Task: estimate the r²SCAN result for RhPd₃Au₅ in Imm2.
Answer: average distance between Au and its 12 nearest neighbours 2.849 Å